PW91 predicts that trigonal BInN₂ (#156) has an average volume per atom of 10.9 A^3/atom.

PBE+D3(BJ) predicts that P substituting for S (site 1 of 4) in TaMoS4 (P-3m1) (1 in 24) has a lattice parameter a of 3.228 Å, a cell length c of 23.92 Å, an average nearest-neighbor distance at the 3-coordinate dopant site of 2.456 Å and a volume change per atom of -0.218 %.

DFT (PBE) gives tetragonal MgNi₂O₄ (#88) a maximum site-projected spin moment of 0.743 μ_B.

r2SCAN meta-GGA predicts that the orthorhombic HfO₄W(100) surface (#31) (9.1 Å thick layer) has an IP of 2.72 eV.

DFT (PBEsol) predicts that a neutral aluminum self-interstitial (Alᵢ) in AlAs (54-atom cell, Al-rich growth conditions) (remark: doubtful) has a formation energy of 3.15 eV.

MACE-MPA-0+D3(BJ) (machine-learned potential) gives rhombohedral ordered LiTa₀.₇₅Nb₀.₂₅O₃ (#146) an average volume per atom of 10.6 A^3/atom.

MACE-MPA-0 (machine-learned potential) predicts that Sr2ZrNbO6 (Fm-3m) (remark: doubtful: the cell and its end members may not have kept one structure) has a ΔH_mix relative to SrNbO₃ (Pm3̄m) and SrZrO₃ (Pm3̄m) of 16.43 meV/atom.

DFT (PBEsol) gives a neutral vacancy on the barium sublattice (V_Ba) (site 2 of 2) in 4H-BaMnO₃ (#194) (40-atom host supercell) (remark: not the ground state) a mean outward relaxation of the nearest neighbours around the defect of 0.022 Å and a maximum host-atom displacement Δr_max of 0.260 Å.

r2SCAN meta-GGA gives the (11-20) surface of K2HCl (R-3m) (8.6 Å film) (remark: doubtful: it includes the strain energy of another functional's geometry) a surface energy per unit area of 0.29 J/m^2.

HSE06@PBE predicts that tetragonal ordered Ba₀.₅Sr₀.₅ZrO₃ (#123) has a theoretical band gap of 5.06 eV.

WC predicts that tetragonal AlC₂Zr (#123) has an electronic DOS in a window of about ±0.2 eV centered on the Fermi energy of 0.598 states/eV per atom and an average Fermi velocity of 4.504 10⁵ m/s.

DFT (PBE) gives a zinc-for-aluminum substitution (Zn_Al) in cubic ordered AlAs₀.₇₅P₀.₂₅ (#215) (1 of 16 replaced) a substitutional energy of 1.25 eV.